Simulation summary

DFT (PBEsol) gives B₂GaInN₄ [Amm2] (+2.4% strain applied along the [010] axis) an elastic strain energy of 5.031 meV per atom and a σ_uniaxial (tensile > 0) of 7.050 GPa.
r²SCAN+SOC gives CO₃Rb [R3̄c] (biaxially strained by -1.2% in the (112̄0) plane) an elastic strain energy of 0.373 meV per atom and a ⟨σ_∥⟩ (tension positive) of -0.254 GPa.
TM gives Al₃AsInP₃ [Pmm2] (biaxially strained by -0.75% in the (001) plane) an elastic strain energy of 0.995 meV per atom and a ⟨σ_∥⟩ (tension positive) of -0.878 GPa.
MS1 predicts that Br₆PRb [C2/m] (+3% (001) biaxial strain, out-of-plane dimension fixed) has an elastic strain energy of 1.726 meV per atom and a ⟨σ_∥⟩ (tension positive) of 0.300 GPa.
Stillinger-Weber (force field) predicts that CdS₃TeZn₃ [P3m1] (-1.5% strain applied along the [11̄00] axis) has an elastic strain energy of 2.065 meV per atom and a σ_uniaxial (tensile > 0) of -1.868 GPa.
DFT (PBEsol) gives Bi₂CaO₆ [P3̄1m] (biaxially strained by -1% in the (0001) plane) an elastic strain energy of 2.094 meV per atom and a ⟨σ_∥⟩ (tension positive) of -2.296 GPa.
SevenNet-l3i5 (machine-learned potential) gives LiScPtSi [F-43m] (-1% biaxial strain in the (001) plane) an elastic strain energy of -0.126 meV per atom and a ⟨σ_∥⟩ (tension positive) of 0.179 GPa.
SevenNet-l3i5 (machine-learned potential) gives FeGaInMn [Pmmm] (biaxially strained by -1% in the (010) plane) (remark: doubtful: it relaxed to a cell whose proportions differ from the given one's by over 8%) an elastic strain energy of 0.817 meV per atom and a ⟨σ_∥⟩ (tension positive) of -0.901 GPa.
OFR2 gives Al₂InN₄Sc [P2/m] (biaxially strained by -1% in the (001) plane) an elastic strain energy of 3.637 meV per atom and a ⟨σ_∥⟩ (tension positive) of -5.567 GPa.
PET-OMAD-S (machine-learned potential) predicts that AlB2-type B₂Nb (biaxially strained by +0.8% in the (101̄0) plane) has an elastic strain energy of 1.907 meV per atom and a ⟨σ_∥⟩ (tension positive) of 4.133 GPa.
GFN1-xTB (tight binding) gives diamond (C) (-1% strain applied along the [110] axis) an elastic strain energy of 2.118 meV per atom and a σ_uniaxial (tensile > 0) of -12.27 GPa.
r2SCAN meta-GGA predicts that Ba₃Lu₄O₉ [R3] ([11̄00]–[0001] shear strain: +1.5%) has an elastic strain energy of 0.504 meV per atom and a shear component of the stress tensor of 0.665 GPa.
PBEsol+SOC predicts that AlBPSb [P3m1] (biaxially strained by -1% in the (0001) plane) has an elastic strain energy of 2.754 meV per atom and a ⟨σ_∥⟩ (tension positive) of -2.287 GPa.
r2SCAN meta-GGA gives Al₂GaInN₄ [P4̄2m] (biaxially strained by +1% in the (001) plane) an elastic strain energy of 1.606 meV per atom and a ⟨σ_∥⟩ (tension positive) of 2.338 GPa.
r2SCAN meta-GGA gives Ag₂CdSe₄Si [I4̄2m] (-0.5% strain applied along the [001] axis) an elastic strain energy of 0.060 meV per atom and a σ_uniaxial (tensile > 0) of -0.155 GPa.
TM predicts that NiCuSn4 [P4/mmm] (+3.6% shear strain between [110] and [001]) (remark: doubtful) has an elastic strain energy of 2.124 meV per atom.
DFT (PBEsol) predicts that wurtzite AlSb [P63mc] (+1.5% biaxial strain in the (0001) plane, other dimensions held) has an elastic strain energy of 5.210 meV per atom and a ⟨σ_∥⟩ (tension positive) of 1.868 GPa.
MS2 predicts that Al₂As₃B [P3m1] (+0.5% strain applied along the [0001] axis) has an elastic strain energy of 0.305 meV per atom and a σ_uniaxial (tensile > 0) of 0.936 GPa.
r2SCAN meta-GGA predicts that Cd3Zn2Se3STe [Cm] (+1% uniaxial strain along [010]) has an elastic strain energy of 0.449 meV per atom and a σ_uniaxial (tensile > 0) of 0.539 GPa.
DFT (PBEsol) gives Cd₂MgO₄Zn [R3m] ([0001]–[112̄0] shear strain: +5.4%) an elastic strain energy of 1.900 meV per atom and a shear component of the stress tensor of 0.822 GPa.
DFT (PBEsol) predicts that Mg3BN3 [P63/mmc] (-3% biaxial strain in the (0001) plane) has an elastic strain energy of 17.01 meV per atom and a ⟨σ_∥⟩ (tension positive) of -7.636 GPa.
vdW-DF3-opt1 predicts that H₆IrLa [R3̄m] (biaxially strained by +2.4% in the (112̄0) plane) has an elastic strain energy of 4.853 meV per atom and a ⟨σ_∥⟩ (tension positive) of 3.505 GPa.
optPBE-vdW gives Sc3In2GaN6 [P3m1] (+1.12% shear strain between [1-100] and [0001]) an elastic strain energy of 0.278 meV per atom and a shear component of the stress tensor of 0.528 GPa.
SevenNet-0 (machine-learned potential) gives MnO₃Sr₂ [Immm] (-0.5% strain applied along the [010] axis) an elastic strain energy of 0.148 meV per atom and a σ_uniaxial (tensile > 0) of -0.604 GPa.
DFT (PBEsol) predicts that 4H-CSi (biaxially strained by -1.5% in the (112̄0) plane) has an elastic strain energy of 8.815 meV per atom and a ⟨σ_∥⟩ (tension positive) of -8.497 GPa.
GFN1-xTB (tight binding) gives B₃N₂P [I4̄m2] (+1.5% strain applied along the [100] axis) an elastic strain energy of 3.055 meV per atom and a σ_uniaxial (tensile > 0) of 8.252 GPa.
DFT (PBEsol) gives InN₃Sc₂ [Immm] (+3% strain along the [100] axis, no transverse cell relaxation) an elastic strain energy of 12.00 meV per atom and a σ_uniaxial (tensile > 0) of 11.00 GPa.
PBEsol+D3(BJ) gives AlAs₃Ga₃P [Amm2] (biaxially strained by +0.75% in the (001) plane) an elastic strain energy of 0.880 meV per atom and a ⟨σ_∥⟩ (tension positive) of 0.877 GPa.
PET-OMat-S (machine-learned potential) predicts that SeZn (+1% strain applied along the [110] axis) has an elastic strain energy of 0.532 meV per atom and a σ_uniaxial (tensile > 0) of 0.729 GPa.
r2SCAN meta-GGA gives GaN₂Sc [Cm] (+2% strain applied along the [010] axis) an elastic strain energy of 2.974 meV per atom and a σ_uniaxial (tensile > 0) of 3.749 GPa.
PET-OMat-S (machine-learned potential) gives GeSi₇ [P4̄m2] (+4.5% (001) biaxial strain, out-of-plane dimension fixed) an elastic strain energy of 47.06 meV per atom and a ⟨σ_∥⟩ (tension positive) of 7.340 GPa.
r2SCAN meta-GGA predicts that GeMgN₂ [R3̄m] (biaxially strained by +3% in the (101̄0) plane) has an elastic strain energy of 22.64 meV per atom and a ⟨σ_∥⟩ (tension positive) of 12.42 GPa.